DFT results

compound & space group & functional & average interband ε₂ between 800 and 2500 nm \\
\hline
Hf$_{3}$Ga$_{4}$ & #63 & r2SCAN & 26 \\
Ir$_{2}$Sn$_{3}$ & #15 & r2SCAN & 21 \\
Sc3Ga2Ge3 & I4cm & r2SCAN & 44 \\
YMgRh$_{2}$ & #225 & r2SCAN & 35 \\
Sr$_{2}$ZnAl$_{4}$Si$_{3}$ & #115 & r2SCAN & 25 \\
Ti$_{4}$MnIr & #123 & r2SCAN & 39 \\
HfIr6Al5 & Immm & r2SCAN & 27 \\
La2Pt4CuSb3 & P-4m2 & r2SCAN & 28 \\
PdAgAuSn$_{2}$ & #129 & r2SCAN & 59 \\
Sc$_{4}$RuCu$_{2}$Al & #166 & r2SCAN & 34 \\
Ca$_{3}$AgZn$_{2}$ & #123 & r2SCAN & 14 \\
Ni6RhPd & P4/mmm & r2SCAN & 42 \\
MgRh6Ge4 & P-6m2 & r2SCAN & 32 \\
Ag$_{4}$Au$_{3}$Ga & #71 & r2SCAN & 31 \\
Y4PtTeSe2 & P2/m & r2SCAN+rVV10 & 18 \\
Ti3PtC & Imma & r2SCAN & 32 \\